A Zn atom (neighbours O at 1.85, 1.93, 2.06 and 2.16 Å; nearest metal In at 2.98 Å; 2.73 Å from the defect) at interstitial H (charge +1; as a hydroxyl; nearest metals Zn at 2.6 Å, Zn at 2.6 Å, Zn at 2.7 Å, In at 2.9 Å and Ga at 3.1 Å) in amorphous InGaZnO4 cooled from the melt at 270 K/ps was studied in r²SCAN ΔSCF (remark: not checked against measurements; a learned potential made the glass; without the cell's charged background, about 0.2 eV higher per unit of positive charge), where its zinc 2p core-level binding energy minus its mean value in the film without defects equals 0.23 eV.

Within HSE06 ΔSCF on r²SCAN geometries, a Zn atom (neighbours O at 2.01, 2.13, 2.15, 2.26 and 2.34 Å; H at 1.71 Å; nearest metal Zn at 2.82 Å; 1.71 Å from the defect) at interstitial H (charge -1; as H on metal; nearest metals Zn at 1.7 Å, Zn at 1.7 Å, In at 2.6 Å, Zn at 2.8 Å and Zn at 3.0 Å) in a-In-Zn-O (cation ratio In:Zn = 1:3) (remark: not checked against measurements; a learned potential made the glass; usually not the lowest form at this charge; includes a lasting rearrangement of the glass; without the cell's charged background, about 0.2 eV higher per unit of positive charge) is found to have a zinc 2p core-level binding energy minus its mean value in the film without defects of -0.27 eV.